Computed values

Si(111) with one H bonded to every outermost Si atom, etch step (*Si)GeF3 + HF(g) + H2O(g) → *SiH + GeF4(g) + H2O(g) (HF breaking the last Ge-Si back bond, with H2O as the proton's relay), 1.15 nm² cell by transition-state theory on rev-vdW-DF2//r2SCAN+rVV10 (remark: r2SCAN+rVV10 missed its lab check on barriers) -> log10 of the first-order rate constant in s⁻¹ for reaction of the adsorbed reactant at 25 °C -19.1, log10 of the first-order rate constant in s⁻¹ for reaction of the adsorbed reactant at 250 °C -6.2, log10 of the first-order rate constant in s⁻¹ for reaction of the adsorbed reactant at 600 °C 0.7